β-Si3N4(0001) surface with 6.0 NH2 and 6.0 NH groups per nm², N atom (in H5N2Si; bonded to 2 H and N) of the adsorbed product of the step N-SiH2Cl* + N2H4 → N-SiH2(NHNH2)* + HCl (earlier: SiH2Cl2 binds at N-H and loses Cl as HCl), adsorbate coverage of 0.67 per nm²
functional: HSE06 ΔSCF on r²SCAN+rVV10 geometries
remark: not checked against measurements; the product may have lower forms
N 1s core-level shift (CLS) from the line of N with bonds to 2 H and to N in gas-phase N2H4: -1.80 eV

GaAs(110) (clean surface), N atom (in FN; bonded to F, and to As and Ga of the surface) of reacted NF3 (split into FN (on As and Ga) and 2 × F (on Ga)), adsorbate coverage of 0.74 per nm²
functional: HSE06 ΔSCF on r²SCAN+rVV10 geometries
remark: not checked against measurements; other products may be lower; less sure, as electrons probably drifted into a level that the hole pulls down
N 1s core-level shift with respect to N bound to 3 F atoms in gaseous NF3: -10.31 eV

fully strained Al0.25Ga0.75N epilayer on GaN(0001), N atom (bonded to 4 Ga at 1.91 to 1.97 Å; 2.6 Å from the defect's centre; 1.6 Å into the GaN from the interface at the Ga face (0001) of GaN) at an N vacancy with added F (charge 0; 2.2 Å into the GaN from the interface at the Ga face (0001) of GaN) in a stack
functional: r²SCAN ΔSCF on HSE06 geometries
remark: atoms' shifts narrowly missed their lab check; one small model of the interface; the alloy is an ordered stand-in
N 1s chemical shift relative to the same atom in the absence of the defect: 0.00 eV

(101) face of alpha-cristobalite SiO2 carrying 4.9 hydroxyls per square nanometre as single silanols, N atom (in C10H26MoN3O; bonded to C and Mo) of the adsorbed product of the step O-Mo(NtBu)2(NMe2)* + H2O → O-Mo(NtBu)(NHtBu)(NMe2)(OH)* (earlier: Mo(NtBu)2(NMe2)2 binds at O-H and loses NMe2 as HNMe2), adsorbate coverage of 0.61 per nm²
functional: HSE06 ΔSCF on r²SCAN+rVV10 geometries
remark: not checked against measurements; the product may have lower forms
core-level N 1s binding-energy shift (relative to N bonded to C and Mo in gaseous Mo(NtBu)2(NMe2)2): 1.77 eV

Si3N4 on polar Al0.25Ga0.75N surfaces, N atom (bonded to 2 Si at 1.73 to 1.74 Å and 1 Ga at 1.88 Å; 2.9 Å from the defect's centre; 1.1 Å into the amorphous Si3N4 from the interface at the metal face (0001) of Al0.25Ga0.75N) at an N dangling bond (backed by two Si and one Ga) (charge -1; 1.3 Å into the amorphous Si3N4 from the interface at the metal face (0001) of Al0.25Ga0.75N) in a stack
functional: HSE06 ΔSCF
remark: atoms' shifts narrowly missed their lab check; one small model of the interface
N 1s chemical shift relative to the same atom in the absence of the defect: -0.58 eV